ordered Hf0.8Ti0.2SSe in P3m1, no. 156, +1% (0001) biaxial strain by r2SCAN+D3(BJ) → strain-induced change in total energy 2.292 meV atom⁻¹, average in-plane stress (σxx + σyy)/2 (tensile > 0) 1.559 GPa
Mg6Pd2AlGa in Pmm2, +0.5% uniaxial strain along [010] by SevenNet-0 (machine-learned potential) (remark: doubtful: it relaxed to a cell whose proportions differ from the given one's by over 8%) → strain-induced change in total energy 0.063 meV atom⁻¹, stress along the uniaxial loading direction (positive for tension) 0.209 GPa
ordered Ta0.5Nb0.5Sn2 in I422, no. 97, +3% (110) biaxial strain by SevenNet-l3i5 (machine-learned potential) → strain-induced change in total energy 18.89 meV atom⁻¹, average in-plane stress (σxx + σyy)/2 (tensile > 0) 4.157 GPa
Mg6SnSiNF in F-43m, no. 216, under uniaxial strain of -1.6% in the [111] direction by GGA-PBEsol → strain-induced change in total energy 1.465 meV atom⁻¹, stress along the uniaxial loading direction (positive for tension) -1.764 GPa
Ti3Ni4Ge4 in Immm, +1% biaxial strain in the (001) plane, other dimensions held by PET-OMat-S (machine-learned potential) → strain-induced change in total energy 2.941 meV atom⁻¹, average in-plane stress (σxx + σyy)/2 (tensile > 0) 3.291 GPa
antifluorite K2OsBr6, +2% [111] uniaxial strain, lateral dimensions fixed by MACE-MPA-0 (machine-learned potential) → strain-induced change in total energy 0.660 meV atom⁻¹, stress along the uniaxial loading direction (positive for tension) 0.303 GPa
Pb3CdS2Se2 in R3m, no. 160, -0.75% (11-20) biaxial strain by PET-OMAD-S (machine-learned potential) → strain-induced change in total energy 0.652 meV atom⁻¹, average in-plane stress (σxx + σyy)/2 (tensile > 0) -0.561 GPa
Rh2CoPtAl4 in R-3m, -2% biaxial strain in the (0001) plane by HSE06 hybrid DFT (remark: doubtful) → strain-induced change in total energy 13.21 meV atom⁻¹, average in-plane stress (σxx + σyy)/2 (tensile > 0) -8.274 GPa